Simulation summary

Calculations on BaRh6Ga12 (R-3m) with DFT (r2SCAN) yield a bulk modulus of 111 GPa.